First-principles data

HfZr2C2N (P3m1) / DFT (PBEsol) / formation energy: -1.34 eV/atom
Ba3Al3SiGe2 (R32, rhombohedral) / SevenNet-0 (machine-learned potential) / formation energy: -0.49 eV/atom
LuIn2Ga (P4/mmm, tetragonal), under uniaxial strain of +1.6% in the [100] direction, other dimensions fixed / RPBE (remark: doubtful) / energy relative to the unstrained cell: 1.800 meV/atom
In3Ga2AlN6 (P3m1, trigonal) / DFT (PBEsol) / lattice constant a: 3.338 Å / lattice constant c: 16.45 Å / density: 6.222 g/cm³ / mean distance to the nearest neighbour: 1.991 Å
Co4NiSi10 (C2/m, monoclinic) / PET-OMat-S (machine-learned potential) / shear modulus (Hill average): 63.01 GPa / Young's modulus (Hill average): 167.6 GPa / Poisson's ratio (Hill average): 0.330 / longitudinal speed of sound in a polycrystal: 7.072 km/s / transverse speed of sound in a polycrystal: 3.564 km/s / elastic Debye temperature: 508.1 K
MnFeNi2 (P4/mmm, tetragonal) / DFT (PBEsol) / formation energy: -0.04 eV/atom
HfZrNb2O8 (Pm, monoclinic) / DFT (PBE) / volume: 12.5 Å³/atom
YSc2N3 (I4/mmm), +1.6% biaxial strain in the (001) plane / rev-vdW-DF2 / lowest optical phonon at the zone centre (negative if imaginary): 129.9 cm⁻¹
In2Ga6TeSe7 (P3m1), +1.8% shear strain between [1-100] and [0001] / PET-OMAD-S+D3(BJ) (machine-learned potential) / energy relative to the unstrained cell: 0.293 meV/atom / shear stress: 0.224 GPa
hexagonal GaP / DFT (LDA) / shear modulus (Hill average): 54.04 GPa / Young's modulus (Hill average): 134.3 GPa / elastic constant C11: 165.2 GPa / elastic constant C12: 54.55 GPa / elastic constant C13: 36.91 GPa; vs experiment: GaP (F-43m): shear modulus = 56 GPa (polycrystal, 298 K), Young's modulus = 140 GPa
Ga2AlP3 (C222, orthorhombic) / PBE0@PBE / computed smallest direct gap: 2.972 eV
Fe3SeTe2 (P4mm, tetragonal), uniaxial strain ∥ [100]: +1.5% / PBE+D3(BJ) / lattice constant c: 18.18 Å / density: 7.172 g/cm³ / mean distance to the nearest neighbour: 2.471 Å / shortest distance from Te to its first shell of neighbours: 2.557 Å / longest distance from Te to its first shell of neighbours: 2.577 Å / mean transverse strain: -0.579 %
GeSn2N4 (I-42d, tetragonal), at 4 GPa / r2SCAN+rVV10 (remark: without LO-TO splitting) / highest zone-center phonon frequency: 788 cm-1
In2SbBi (P21/m), +1.6% biaxial strain in the (001) plane / DFT (PBEsol) (remark: doubtful) / energy relative to the unstrained cell: 2.476 meV/atom
Ge3Si5 (Cmm2, orthorhombic), at 6 GPa / GW (G₀W₀@PBE) / computed band gap: 0.71 eV
NaGaS2 (P-6m2, hexagonal) / hybrid DFT (HSE06) / computed band gap: 0.00 eV
W2MoReS8 (P-6m2), +2% biaxial strain in the (0001) plane, other dimensions held / PBE+D3(BJ) / density of states within about 0.4 eV of the Fermi level: 0.270 states/eV per atom / energy relative to the unstrained cell: 8.534 meV/atom / mean in-plane stress, positive in tension: 3.995 GPa
Na2ZnSe2 (Ibam) / DFT (PBEsol) / static dielectric constant: 11.8
Ni2PAs (Amm2, orthorhombic), Amm2 chemical order, 61% hetero-pairs / DFT (PBE) / density of states within about 0.4 eV of the Fermi level: 0.577 states/eV per atom / energy relative to the Amm2 order with 39% unlike pairs: 21.66 meV/atom
AlPS4 (I222, orthorhombic), (001) plane strained biaxially by +0.8% / rev-vdW-DF2 / energy relative to the unstrained cell: 0.510 meV/atom / mean in-plane stress, positive in tension: 0.468 GPa
LiAgNb2O6 (R3) / GLLB-SC / mean electron effective mass: 2.04 m_e
matlockite-type SrFBr / DFT (r2SCAN) / computed band gap: 5.86 eV
BaPO3 (P2_1/c, monoclinic) / AM05 / hole mass (harmonic mean over directions): 3.120 m_e
LaAg2 (Imma, orthorhombic) / DFT (PBEsol) / volume: 23.2 Å³/atom